orthorhombic Al3InN2P2 (space group Cmm2, No. 35), on the lattice of InAl3N2As2 by HSEsol → computed Eg 0.00 eV
tetragonal Ni3Pt4Pd (space group I4/mmm, No. 139), +1% biaxial strain in the (110) plane by DFT (PBEsol) → cell length a 3.812 Å, unit cell dimension c 14.87 Å, crystal density 16.33 g cm⁻³, mean distance to the closest neighbouring atom 2.621 Å, shortest Pd nearest-neighbour distance 2.671 Å, longest Pd bond length in the first coordination shell 2.723 Å
tetragonal Cs2HAuI6 (space group I4/mmm, No. 139) by MS-PBEl (remark: doubtful: it includes the strain energy of another functional's geometry) → formation energy per atom -0.74 eV/atom
cubic Li5La (space group F-43m, No. 216) by HSE06 hybrid DFT → formation energy per atom 0.06 eV/atom
tetragonal Co5Y2P2 (space group P4/mmm, No. 123) by PET-OMat-S (machine-learned potential) → elastic stiffness c44 86.93 GPa, polycrystalline Poisson's ratio ν (Hill average) 0.238, longitudinal acoustic velocity (polycrystalline average) 5.720 km s⁻¹, vt (polycrystal) 3.353 km s⁻¹, Debye temperature derived from elastic moduli 457.6 K
trigonal InCuAg2 (space group P3m1, No. 156) by DFT-LDA (remark: doubtful: it includes the strain energy of another functional's geometry) → formation energy per atom 0.14 eV/atom
tetragonal SnCd4Ca5 (space group P4/mmm, No. 123), on the lattice of Ca5In4Sn by r2SCAN meta-GGA → D(E) averaged from about 0.2 eV below to about 0.2 eV above EF 0.591 states/eV per atom
monoclinic Ga2Ni4La2Ca (space group C2/m, No. 12), +1.5% shear strain between [001] and [010] by r2SCAN meta-GGA → D(E) averaged from about 0.2 eV below to about 0.2 eV above EF 0.595 states/eV per atom, strain energy per atom 0.540 meV atom⁻¹, tangential stress 0.591 GPa